- ZnTa₂O₆ (zinc tantalate) [Pbcn]: r²SCAN net magnetization 0.0 μB/atom
- Ni₇B₃ [P6₃mc], Be at an interstitial site: r²SCAN difference in total cell magnetic moment (with minus without one interstitial Be atom) 0.00 Bohr magnetons
- ScRhAl(201) surface [Pnma]: r²SCAN workfunction 3.9 eV
- HfTi₃C₂ [P-3m1]: r²SCAN density 6.79 g/cm³, energy relative to the most stable decomposition products 67 meV per atom, atomization energy per atom 6.63 eV/atom, electronic DOS g(E_F) 0.65 per eV per atom
- La₄SI₅ [C2/m]: r²SCAN+rVV10 bulk modulus B_0 30 GPa
- Hf₂CoP [P2₁/m]: r²SCAN formation enthalpy -0.9 eV/atom
- Zn2Ge2SbAs3 [C2], (11-1) surface: r²SCAN+rVV10 surface energy 0.8 J m-2
- Bi₁₁NiF₃₆ [C2]: GGA-PBEsol calculated VBM–CBM gap 0.3 eV
- Sc₂Pd₂In [P4₂/mnm]: r²SCAN shear modulus G 40 GPa, E-modulus 107 GPa
- HfZrO₄ (HZO) [P-1]: HSE calculated VBM–CBM gap 5.4 eV
- Lu₇Bi₈AlO₃₂ [C2]: B3LYP (remark: with spin-orbit coupling) energy relative to the most stable decomposition products 95 meV per atom
- Hf₄FeN₂ [Cmcm], neutral N vacancy defect: r²SCAN net moment change per monovacancy (ΔM_vac) 0.07 Bohr magnetons